{"formula": "Mo(111) with adsorbed C₂H₆", "xc": "detailed balance with unit sticking on rev-vdW-DF2", "remark": "this method missed its lab check on binding energies", "log10 of the thermal desorption rate constant k_des in s⁻¹ at 200 °C": 11.6, "log10 of the thermal desorption rate constant k_des in s⁻¹ at 300 °C": 12.0, "log10 of the thermal desorption rate constant k_des in s⁻¹ at 400 °C": 12.3}
{"formula": "cleavage of hydrogen from surface-bound CHOH, with COH and H both staying adsorbed, on NbSi₂(101̄2) terminated by silicon", "xc": "harmonic transition-state theory on rev-vdW-DF2", "remark": "this method missed its lab check on barriers; the surface itself rearranges", "log10(k_f/s⁻¹) at 200 °C": 7.6, "log10(k_f/s⁻¹) at 300 °C": 8.7, "log10(k_f/s⁻¹) at 400 °C": 9.4}